{"compound": "N_O defect near the interface between amorphous Al₂O₃ and the amorphous InGa₃Zn₂O₈ beneath it", "system": "at a depth of 1.2 Å in amorphous Al₂O₃ from interface 1, with 2 Al and 1 Ga nearest neighbors", "method": "r2SCAN", "remark": "one site in one model; the glass itself may hold the carrier; the same calculation in HSE06 missed its lab check", "transition level above valence band of amorphous InGa3Zn2O8 (0/-1) [eV]": 1.14}
{"compound": "N_O defect near the interface between amorphous HfO₂ and the amorphous InGa₃Zn₂O₈ beneath it", "system": "at a depth of 1.5 Å in amorphous InGa₃Zn₂O₈ from interface 1, with 2 Ga and 1 Hf nearest neighbors", "method": "HSE06", "remark": "one site in one model; the glass itself may hold the carrier; a nearby site is lower; a lower state of another sort isn't counted; includes a wider rearrangement of the stack; not converged with the cell's size; an unsure charge correction; its depth differs with its charge; this method missed its lab check", "transition level above valence band of amorphous InGa3Zn2O8 (+4/+3) [eV]": 2.53, "transition level below conduction band of amorphous InGa3Zn2O8 (+4/+3) [eV]": 0.33, "transition level above valence band of amorphous HfO2 (+4/+3) [eV]": 2.02, "transition level below conduction band of amorphous HfO2 (+4/+3) [eV]": 3.54}